DFT results

Within r2SCAN+rVV10, Zr-alloyed anatase TiO₂ with 1 Zr on the Ti sublattice per 8 formula units ((101) film at +2% biaxial strain, space group P1, the ideal anatase cell's axes) (remark: not checked against measurements; the cell is polar, so this may be a frozen ferroelectric's response; includes local shifts around the defects) is found to have an ionic polarisation (point-charge model, formal valences) of 2.1 μC/cm2. Within PBEsol ΔSCF on r2SCAN+rVV10 geometries, a surface Ru atom (bonded to 9 Ru, and to Ti of the adsorbate; level with the adsorbate-free surface's top heavy atom; one of 2 alike) beside the adsorbed product of the step TiCl3* → TiCl2* + Cl* (earlier: TiCl4 dissociates at its bond to Cl) on adsorbate-free Ru (0001) facet (at a coverage of 0.99/nm²) (remark: its lab check passed, but had no case like this; the product may have lower forms) is found to have a binding energy of the Ru 3d5/2 photoemission line (zero at the Fermi level, calibrated using one measured line) of 279.62 eV and a Ru 3d5/2 relative binding energy (substrate line set to zero) of -0.37 eV. Within rev-vdW-DF2, SiH3N(C(CH3)(NCH3))(CH3) adsorbed on Ni/Si-terminated NiSi(010) (axes b < a < c) (remark: this method missed its lab check) is found to have an adsorption energy (negative values indicate binding) of -2.10 eV and an E_form using CH₄, NH₃, SiH₄ and H₂ gases as references of 2.17 eV. Within r2SCAN+rVV10 with HSE06 band edges, interstitial ruthenium in rhombohedral germanium telluride (dopant-favourable growth limit, μ_Ru − μ_Ru(elemental) = -1.07 eV) (remark: a lower state may be missing; not checked against measurements) is found to have a ΔE_f(q = +1) with the Fermi energy at the VBM of 2.42 eV, a ΔE_f(q = 0) with the Fermi energy at the VBM of 2.45 eV, a ΔE_f(q = -1) with the Fermi energy at the VBM of 2.84 eV, a ΔE_f(q = -2) with the Fermi energy at the VBM of 3.34 eV and a defect formation energy with E_F halfway between the VBM and CBM of 2.45 eV. Within HSE06-D3(BJ)//r2SCAN+rVV10, the reaction PH3 → PH2* + H* (with the H going to the surface's O, opening one of the surface's Si-O bonds) on a-SiO₂ (4.1 OH/nm²) (1.45 nm² supercell) (remark: not checked against measurements; one patch of a glass that a learned potential made; the slab has a lower form) is found to have a reaction energy from the separated reactants to the adsorbed products of 0.59 eV. A Hf atom (in C6H18HfN3; bonded to 3 N, and to 2 N of the surface) of the adsorbed product of the step Hf(NMe2)4 → Hf(NMe2)3* + NMe2* on clean GaN(10-10) (at a coverage of 1.01/nm²) was studied in HSE06 ΔSCF on r2SCAN+rVV10 geometries (remark: its lab check passed, but had no case like this; its calibration, in a metal, may not carry over; the product may have lower forms; less sure for a transition metal in a compound), where its Hf 4f7/2 XPS binding energy referred to the vacuum level of the surface before adsorption and calibrated to a single measured peak equals 21.27 eV. Within r2SCAN, an In atom (bonded to 5 O; to 6 O without the defect; 2.06 Å from the defect) at an O vacancy (charge 0; the missing O was bonded to 2 In and 2 Zn; nearest metals In at 2.1 Å, Zn at 2.1 Å, Zn at 2.6 Å, In at 3.2 Å and In at 3.5 Å) in amorphous 4:2:3 indium-gallium-zinc oxide (remark: not checked against measurements; a learned potential made the glass; it may ionize in a larger cell; includes a lasting rearrangement of the glass; with the core hole its sign may differ) is found to have an initial-state chemical shift of the In 1s binding energy from its mean in the defect-free film of 0.26 eV and a defect-induced initial-state shift in the In 1s binding energy of the same atom of 0.16 eV. Within PBEsol, the band of the umbrella of CH3 bonded to Si (mixed with the bend of CH bonded to three C; 2 modes per cell) at the reacting site after the step C-H* + SiMe3(NMe2) → C-SiMe3* + HNMe2 on (111)-oriented diamond with hydrogen termination (one H per topmost C) (cell area 0.9 nm²) (remark: not checked against measurements; the product may have lower forms) is found to have an infrared intensity per cell for polarization perpendicular to the surface of 4.6 km/mol.